{"formula": "GaAlN2", "sg": "I-42d", "xc": "RPA@r2SCAN", "ΔE relative to P-4m2 [meV/atom]": -2.84}
{"formula": "MgZnSe₂", "sg": "P3m1", "xc": "RPA@r2SCAN", "ΔE relative to P-4m2 [meV/atom]": 1.52}
{"formula": "GaAlP₂", "sg": "R3m", "xc": "sX-LDA", "remark": "doubtful: it includes the strain energy of another functional's geometry", "ΔE relative to P-4m2 [meV/atom]": 0.45}
{"formula": "Cd2SSe", "sg": "I-42d", "xc": "GGA-PBEsol", "ΔE relative to P-4m2 [meV/atom]": -3.21}
{"formula": "HfZrO₄", "sg": "P2₁/c", "xc": "rSCAN", "remark": "doubtful: it includes the strain energy of another functional's geometry", "ΔE relative to P-4m2 [meV/atom]": 11.91}
{"formula": "BeZnTe₂", "sg": "I-42d", "xc": "r2SCAN+D4", "remark": "doubtful: it includes the strain energy of another functional's geometry", "ΔE relative to P-4m2 [meV/atom]": -12.47}
{"formula": "chalcopyrite GaAlAs₂", "xc": "PET-MAD-S 1.6 (machine-learned potential)", "ΔE relative to P-4m2 [meV/atom]": 1.88}
{"formula": "MgCdS₂", "sg": "P3m1", "xc": "r²SCAN", "ΔE relative to P-4m2 [meV/atom]": -0.24}
{"formula": "chalcopyrite InGaP₂", "sg": "I-42d", "xc": "OFR2", "ΔE relative to P-4m2 [meV/atom]": -17.22}
{"formula": "chalcopyrite AgAlSe2", "sg": "I-42d", "xc": "LDA", "remark": "doubtful: it includes the strain energy of another functional's geometry", "ΔE relative to P-4m2 [meV/atom]": -35.89}
{"formula": "InAlSb2", "sg": "I-42d", "xc": "LDA", "remark": "doubtful: it includes the strain energy of another functional's geometry", "ΔE relative to P-4m2 [meV/atom]": -9.47}
{"formula": "MgCdSe₂", "sg": "R3m", "xc": "GGA-PBEsol", "ΔE relative to P-4m2 [meV/atom]": 0.44}